Simulation summary

Within r2SCAN meta-GGA, orthorhombic Cu3BaO4(001) surface (Cmmm) is found to have an adsorption energy of H by r2SCAN of -0.44 eV, an adsorption energy of S by r2SCAN of 0.67 eV and an adsorption energy of H less that of S by r2SCAN of -1.11 eV. orthorhombic AlNb3C(130) surface (Cmcm) was studied in r2SCAN meta-GGA, where its adsorption energy of H by r2SCAN equals -1.35 eV. Within r2SCAN meta-GGA, cubic Pb2CoLa6(111) surface (Fm-3m) is found to have an adsorption energy of H by r2SCAN of -0.87 eV, an adsorption energy of S by r2SCAN of -3.32 eV and an adsorption energy of H less that of S by r2SCAN of 2.45 eV. Within r2SCAN meta-GGA, the (001) surface of ZrNbCu (P4/nmm) is found to have an adsorption energy of H by r2SCAN of -0.74 eV, an adsorption energy of OH by r2SCAN of -1.381 eV and an adsorption energy of H less that of OH by r2SCAN of 0.65 eV.